Computed values

Calculations on the gas-phase dissociation HNEt2 → NHEt + C2H5 (parent molecule: diethylamine) with CCSD(T)//ωB97X-D3(BJ) (remark: not checked against measurements) yield a bond dissociation energy at 0 K of 3.46 eV.
With r2SCAN+rVV10, we obtain for monoclinic (P21/c) HfO2 where Al and Gd occupy 3.12% and 3.12% of the cation sites and compensating vacancies occupy 1.56% of the O sites (stress-free, one quasi-random Hf30AlGdO63 cell) a monoclinic angle of 99.4 degrees and a volume per cation site of 34.24 Å³.
Calculations on wurtzite-type Al0.67Sc0.33N doped with magnesium on 4.17% of the cation sites and oxygen on 4.17% of the anion sites (stress-free, one quasi-random Al30Sc16Mg2N46O2 cell) with LDA yield a longitudinal sound speed along c at open circuit of 8.38 km/s.
Calculations on an inhibitor layer of octylphosphonic acid (bound by OctPO3H2 + NH2* → PC8H18O3* + NH3) on non-crystalline Si3N4 with 4.3 surface NH2 and 4.3 surface NH per square nanometer (1.16 nm² cell) with HSE06-D3(BJ)//r2SCAN+rVV10 (remark: r2SCAN+rVV10 missed its lab check on layers' densities and losses; one patch of a glass that a learned potential made; the slab has a lower form) yield a saturation coverage (until sites run out or further molecules gain over 1.0 eV less than the first) of 4.3 molecules per nm².
With r2SCAN+rVV10, we obtain for an inhibitor layer of aniline (bound by aniline → C6H6N* + H*, opening a bond of the surface) on Si(100)-(2×1) with one Si–OH and one Si–H per dimer and all Si–OH sites along the same edge of the row (1.18 nm² cell, 0.8 molecules per nm²) (remark: this layer may not form) a mean length of the N-Si bonds to the surface of 1.74 Å, a mean Bader charge of a molecule's largest adsorbed fragment of -0.77 e and a change in the cell's dipole moment from the uninhibited surface (positive if its positive end points outward) of 0.10 e Å.
With PBE0-D3(BJ) on r2SCAN+rVV10 geometries, we obtain for the reaction Si-O + H2O → Si-OH + H-O of one molecule with one Si-O bond in vitreous La2Si2O7 (at one 1.59 Å bond picked as typical, with the attacked Si bonded to 4 O, and the leaving O to 1 Si and 2 La at angles of 95° and 119° to the bond) (remark: a learned potential made the glass; the attacked bond doesn't fully break) a theoretical gap of the cell at Γ (at the transition state) of 6.64 eV and a theoretical gap of the cell at Γ (in the product) of 6.45 eV.
With r2SCAN+rVV10, we obtain for HCl-modified hydroxylated α-cristobalite SiO2(101), starting from 4.9 single silanols per nm² and adsorbing 2.5 HCl per nm² (1.63 nm² cell) (remark: from a provisional projection) a mean H-O ICOHP (added H bonded to 1 O) of -8.06 eV and a mean H-O bond order ICOBI (added H bonded to 1 O) of 0.64.
With binary-encounter-Bethe (BEB) theory on Hartree-Fock orbitals with an ωB97M-V threshold, we obtain for gaseous MoS3 (name: molybdenum trisulfide) (remark: not checked against measurements; Hartree-Fock's electronic state may differ from DFT's) a peak total electron-impact ionization cross section of 15.5 Å² and an electron energy at the peak of the ionization cross section of 62 eV.
Calculations on the gas-phase reaction AgCp + H2O → Ag(OH) + CpH with transition-state theory on CCSD(T)//PBE0-D3(BJ) (remark: not checked against measurements; the saddle lies below the separated products; the barrier from the reactants' complex may be much higher) yield a log10 of the rate per molecule in s⁻¹ under 100 Pa of the co-reactant (200 °C) of -0.5, a log10 of the rate per molecule in s⁻¹ under 100 Pa of the co-reactant (300 °C) of 0.0 and a log10 of the rate per molecule in s⁻¹ under 100 Pa of the co-reactant (400 °C) of 0.4.
Calculations on 3C-SiC (F-43m) with B on 0.926% of the C sites (4.5×10²⁰ cm⁻³) (periodic array of neutral dopants, at the undoped r2SCAN lattice, no spin-orbit coupling) with LAK on r2SCAN geometries (remark: not checked against measurements; its carriers are neither clearly free nor bound) yield a magnetic moment per dopant of 0.86 μB, a magnetic moment on B of 0.12 μB and a magnetic moment on B's neighbors of 0.07 μB.
Calculations on near-interface regular Si-Si bond in SiO2 on Si(001) (0.2 Å into the amorphous SiO2 from interface 2, total charge 0, reaction: Si-Si + H2 → Si-H + H-Si) with r2SCAN (remark: one path at one site in one model; not checked against measurements) yield a reaction energy (final less initial state) of 0.27 eV.
With r2SCAN+rVV10, we obtain for the ligand transfer F* + Hhfac → hfac* + HF, which hands hfac to a top Zr atom (originally bonded to 6 F) on β-ZrF4 (100) facet (1.54 nm² cell) (remark: not checked against measurements) an adsorption energy before reaction (negative if bound) of -1.44 eV, a reaction energy (from the separated reactants to the separated products) of -0.63 eV, a reaction energy (from the separated reactants to the adsorbed products, before desorption) of -1.22 eV and a desorption energy of the gaseous product of 0.59 eV.
With optB88-vdW//rev-vdW-DF2, we obtain for SiH(CH3)2(ads) → SiHCH3(ads) + CH3(ads) on Ni(111) (remark: the same calculation in rev-vdW-DF2 missed its lab check) an activation barrier from the adsorbed reactant of 0.65 eV.
Calculations on the gas-phase reaction ZrCl3(hfac) → ZrCl3 + hfac (hfac: hexafluoroacetylacetonato) with CCSD(T)//PBE0-D3(BJ) (remark: not checked against measurements) yield a bond dissociation enthalpy at 298 K of 493.1 kJ/mol.
Calculations on gaseous HfCp2Me (name: bis(cyclopentadienyl)(methyl)hafnium) with ωB97M-V without VV10//ωB97X-D3(BJ) (remark: not checked against measurements) yield a mean static electronic polarizability of 23.1 Å³.
Calculations on the aqueous cleavage of the Si-N bond of Si(NHSiH3)2(NH2)-NH2 (a cluster model of silicon nitride) by water (helped by H2PO4⁻) (3 further explicit waters, etchant at 1 mol/L, associative path) with ωB97M-V/C-PCM//B3LYP-D4 (remark: this method missed its lab check; ωB97M-V's Si-N barriers are far below those from measured etch rates) yield a Gibbs energy barrier at 25 °C (largest rise from the reactants or any minimum reached first) of 52.3 kJ/mol and a log10 of the Eyring rate per bond in s⁻¹ (25 °C, 1 mol/L of etchant) of 3.6.
With HSE06 on r2SCAN geometries, we obtain for a Zn atom (bonded to 4 O; 3.57 Å from the defect) at an O vacancy holding one H (charge +1; as H on metal; the missing O was bonded to 3 In and 1 Zn; nearest metals Zn at 2.1 Å, In at 2.1 Å, In at 2.6 Å, In at 3.1 Å and In at 3.2 Å) in amorphous In-Zn-O with In:Zn = 1:2 (remark: such values missed their lab check; a learned potential made the glass; the sign means little, as η is near 1) a quadrupole coupling C_Q of ⁶⁷Zn of -27.5 MHz.
Calculations on Zr(OEt)4 adsorbed on bare Cu(111) (coverage 0.67 per nm², intact) with vdW-DF2 (remark: the same calculation in r2SCAN+rVV10 missed its lab check; counts from the monomer, though the vapour can be largely dimers) yield an adsorption energy (negative if bound) of -0.78 eV.
With LAK on r2SCAN geometries, we obtain for an O atom (bonded to 2 In and 1 Zn; 3.18 Å from the defect) at an O vacancy (charge 0; the missing O was bonded to 1 In and 2 Zn; nearest metals Zn at 1.4 Å, In at 1.7 Å, Zn at 1.8 Å, In at 3.2 Å and Zn at 3.5 Å) in amorphous InGaZnO4 (cooled at 270 K/ps) (remark: such values missed their lab check; a learned potential made the glass; the structure isn't a minimum in HSE06) a quadrupole coupling C_Q of ¹⁷O of 4.47 MHz.
Calculations on Ar in an interstitial position (Ar_i) in rhombohedral BaTiO3 (R3m) with r2SCAN with HSE06 band edges (remark: the carriers may be the host's own; a lower state may be missing; the guest may have taken a host atom's site) yield a lowest stable charge of 0.00 e.
Calculations on the reaction Mo(NH2)F4* → Mo(HF)(NH)F3* on Mo/N-terminated β-Mo2N(001) with harmonic transition-state theory on rev-vdW-DF2 (remark: this method missed its lab check on barriers) yield a log10 of the forward rate constant in s⁻¹ (200 °C) of -0.9, a log10 of the forward rate constant in s⁻¹ (300 °C) of 1.6, a log10 of the forward rate constant in s⁻¹ (400 °C) of 3.3 and a log10 of the backward rate constant in s⁻¹ (300 °C) of 9.5.
Calculations on dissociative electron ionisation of an isolated IrFCl molecule into IrCl⁺, atomic fluorine and 2 outgoing electrons with ωB97M-V//ωB97X-D3(BJ) (remark: not checked against measurements) yield a thermochemical threshold energy at 0 K of 13.65 eV.
With r2SCAN, we obtain for the CTB on (111) in Ru (Fm-3m) (under 3% tensile strain along the plane's normal, counting the work against that constant stress) (remark: rough) an expansion normal to the fault of -0.04 Å.
Calculations on rocksalt MgO with 1 Mg replaced by Be in a supercell of 16 formula units (stress-free) with PBEsol (remark: not checked against measurements) yield an energy relative to 0.937 rock-salt MgO + 0.063 wurtzite BeO of 100.9 meV per formula unit.